In5Al2SiSb6 (space group P1) (middle pair) was studied in r2SCAN+D3(BJ) (remark: doubtful: the reference from which the result counts may be unsound), where its pair interaction energy E_int (negative values indicate attraction) equals 0.174 eV.